Computed values

Crystal; Symmetry; Case; Functional; Remark; Result
trigonal SnGeSi; P3m1, trigonal; Ge-site Bi (next to 1 Ge and 3 Sn), 1 in 8; DFT (r2SCAN); doubtful; density of states within about 0.4 eV of the Fermi level 0.146 states/eV per atom
tetragonal sodium iron arsenide (NaFeAs); P4/nmm, tetragonal; -; DFT (PBEsol); -; density of states within about 0.4 eV of the Fermi level 0.579 states/eV per atom
orthorhombic Ir6Pt; Immm, orthorhombic; Pt-site Co, 25% Co; DFT (PBEsol); -; "density of states within about 0.4 eV of the Fermi level 1.018 states/eV per atom; spin polarisation near the Fermi level -0.97 %; largest spin moment on one atom 1.392 μB"
orthorhombic ordered Cd0.5Hg0.5IrO3; Amm2, orthorhombic; -; DFT (LDA); doubtful; density of states within about 0.4 eV of the Fermi level 0.566 states/eV per atom